Simulation summary

| crystal | space group | system | method | remark | result |
|---|---|---|---|---|---|
| BaAuGe | P63/mmc | - | DFT-HSE06 | - | DOS near EF (about ±0.2 eV) 0.735 states/eV per atom |
| ZrSiCSn | P3m1 | - | DFT-r2SCAN | - | DOS near EF (about ±0.2 eV) 0.479 states/eV per atom; mean carrier speed at the Fermi energy 3.034 10⁵ m/s |
| CaY2Pt3 | P4/mmm | on the lattice of CaSc2Pt3 | AM05 | - | DOS near EF (about ±0.2 eV) 0.429 states/eV per atom |
| TiTaCr4 | F-43m | +2% biaxial strain in the (110) plane, other dimensions held | HSE03+SOC | - | DOS near EF (about ±0.2 eV) 0.458 states/eV per atom; strain energy per atom 17.50 meV/atom; average in-plane normal stress (+ tensile, − compressive) 10.10 GPa |
| VNi5 | F-43m | on the lattice of ZrNi5 | rMS-RPBEl | - | DOS near EF (about ±0.2 eV) 0.918 states/eV per atom |
| TiCu2 | Fd-3m | - | SOGGA11 | - | DOS near EF (about ±0.2 eV) 1.145 states/eV per atom; spin polarization near the Fermi level 31.21 %; highest spin moment of any atom 1.156 μ_B; energy per atom referenced to the P6/mmm structure 69.11 meV/atom |
| CrHf2N3 | Immm | biaxially strained by +1.5% in the (001) plane | BLYP+SOC | - | DOS near EF (about ±0.2 eV) 0.310 states/eV per atom; highest spin moment of any atom 2.462 μ_B; max. abs. orbital moment on a single atom 0.010 μ_B |
| Pd3AuW2 | Pmm2 | - | MS-PBEl | - | DOS near EF (about ±0.2 eV) 0.496 states/eV per atom |
| Y3LiNiCuAl3 | P-6 | - | optB86b-vdW | - | DOS near EF (about ±0.2 eV) 0.877 states/eV per atom |
| CoFeSi2 | P4/mmm | - | r2SCAN+SOC | - | DOS near EF (about ±0.2 eV) 0.364 states/eV per atom; highest spin moment of any atom 0.689 μ_B; max. abs. orbital moment on a single atom 0.010 μ_B |
| Zr2ZnN | R3m | same cell size and shape as MgZr2N | DFT-HSE06 | - | DOS near EF (about ±0.2 eV) 0.468 states/eV per atom; mean carrier speed at the Fermi energy 4.180 10⁵ m/s |
| AuLaBa2 | P4/mmm | - | DFT-r2SCAN | - | DOS near EF (about ±0.2 eV) 1.385 states/eV per atom; mean carrier speed at the Fermi energy 3.025 10⁵ m/s; polarization-averaged intraband plasma energy 3.523 eV; basal-plane Drude plasma energy ħω_p 3.665 eV; Drude plasma energy ħω_p along the c axis 3.220 eV; ρ × λ (directional average) 15.12 10⁻¹⁶ Ω m² |
| PdOsLa2 | Amm2 | - | DFT-HSE06 | - | DOS near EF (about ±0.2 eV) 0.316 states/eV per atom; mean carrier speed at the Fermi energy 4.829 10⁵ m/s |
| Ru2ZrSc | Fm-3m | - | DFT-PBEsol | - | DOS near EF (about ±0.2 eV) 0.413 states/eV per atom; mean carrier speed at the Fermi energy 6.781 10⁵ m/s; modulus of rigidity (Hill average) 82.67 GPa; VRH Young's modulus 215.5 GPa; C11 334.8 GPa; C12 106.7 GPa |
| Ga2Cu2SrBa | P-3m1 | - | DFT (LDA) | - | DOS near EF (about ±0.2 eV) 0.836 states/eV per atom |
| La2Pd2PBiO2 | P4mm | - | DFT-HSE06 | - | DOS near EF (about ±0.2 eV) 0.356 states/eV per atom |
| SnNi8 | I4/mmm | - | HSE03 | doubtful: it relaxed to a cell whose proportions differ from the given one's by over 8% | DOS near EF (about ±0.2 eV) 0.371 states/eV per atom; spin polarization near the Fermi level -28.32 %; highest spin moment of any atom 0.825 μ_B |
| Ga2PtAgTi2 | P-6m2 | - | OFR2 | - | DOS near EF (about ±0.2 eV) 0.773 states/eV per atom |
| TiHf2Nb3C3 | R3 | - | HSE12 | - | DOS near EF (about ±0.2 eV) 0.708 states/eV per atom |
| RbBC | P6_3/mmc | - | DFT (LDA) | - | DOS near EF (about ±0.2 eV) 0.107 states/eV per atom |
| Ni2IrGe4 | R-3m | - | DFT-PBEsol | - | DOS near EF (about ±0.2 eV) 0.340 states/eV per atom; modulus of rigidity (Hill average) 56.45 GPa; VRH Young's modulus 150.1 GPa; C11 202.8 GPa; C12 132.9 GPa; C13 91.69 GPa |
| W2B | I4/mcm | under uniaxial strain of +4.5% in the [100] direction, other dimensions fixed | DFT-PBEsol | - | DOS near EF (about ±0.2 eV) 0.598 states/eV per atom; strain energy per atom 39.87 meV/atom; longitudinal stress in uniaxial tension (+) or compression (−) 21.84 GPa |
| alpha′-Ag3In | Pm-3m | -1% uniaxial strain along [111] | HISS | - | DOS near EF (about ±0.2 eV) 0.233 states/eV per atom; mean carrier speed at the Fermi energy 14.94 10⁵ m/s |
| Ru2CaGeAs | I4mm | same cell size and shape as SrRu2GeAs | optB86b-vdW | - | DOS near EF (about ±0.2 eV) 0.589 states/eV per atom |